DFT results

compound	space group	case	functional	remark	result
antimonselite (Sb2Se3)	-	rhodium atom occupying an antimony lattice site, at the 4c position, 5 × Se at ⟨d⟩ = 2.84 Å	DD-RSH-CAM	less sure for a partly filled d or f shell	transition level above valence band (0/-1) 0.98 eV; transition level below conduction band (0/-1) 0.39 eV
Cl on N's site beside Cl on N's site in free-standing monolayer h-BN	-	-	hybrid DFT (HSE06)	the same atoms are lower as another defect; such values missed their lab check	transition level above valence band (0/-1) 4.68 eV; transition level relative to the vacuum level (0/-1) -1.89 eV
rutile GeO2	P42/mnm	technetium atom occupying a germanium lattice site, ground-state structure at each charge state q	DFT (r2SCAN)	not checked against measurements	transition level above valence band (+2/+1) 0.01 eV; pressure coefficient of the transition level's height above the valence band (+2/+1) -4 meV/GPa; pressure coefficient of the transition level's depth below the conduction band (+2/+1) 55 meV/GPa
hexagonal CdSe	-	lead atom occupying a cadmium lattice site	DD-RSH-CAM	spin-orbit coupling matters here, and is left out	transition level above valence band (+2/+1) 0.58 eV; transition level below conduction band (+2/+1) 1.52 eV; transition level above valence band (+1/0) 0.99 eV; transition level below conduction band (+1/0) 1.11 eV